Computed values

1. rhombohedral CaSrNF (space group R3m): PBEsol electron band mass 0.35 m_e
2. Zn2GeSiBiSb3 (space group P1): PET-OMAD-S (machine-learned potential) Hill shear modulus 24.17 GPa, Young's modulus (Voigt–Reuss–Hill average) 62.37 GPa, Poisson's ratio νH in the Hill approximation 0.290, aggregate compressional wave velocity VP 3.718 km s⁻¹, transverse acoustic velocity vT in polycrystalline form 2.020 km s⁻¹, Debye temperature from elastic wave velocities 220.3 K
3. triclinic Hf-Sc-Au-Zn compound HfScAu8Zn2 (space group P-1), under an applied pressure of 4.5 GPa: r2SCAN (remark: without LO-TO splitting) highest Γ-point phonon frequency 245 cm⁻¹
4. rhombohedral Cd3SnS3Se (space group R3m): PET-OMAD-S (machine-learned potential) lowest Γ-point phonon frequency excluding acoustic modes (imaginary reported as negative) 49.20 cm⁻¹
5. monoclinic yttrium indium copper oxide (YInCu2O4) (space group P2/m): PBEsol highest Γ-point phonon frequency of the simulation cell 666.4 cm⁻¹, formation energy referenced to the R-3m phases of YCuO2 and InCuO2 27.86 meV atom⁻¹
6. monoclinic MnCu2SnTe3Se (space group Cm): r2SCAN average Mn-site bond length (4 nearest neighbors) 2.688 Å
7. rhombohedral magnesium hafnium fluoride (MgHfF6) (space group R-3), using the MgTiF6 cell parameters: HSE06 calculated direct gap Eg,dir 10.05 eV
8. orthorhombic strontium calcium sulfide (Sr3CaS4) (space group Cmmm): r2SCAN average volume per atom 26 Å3/atom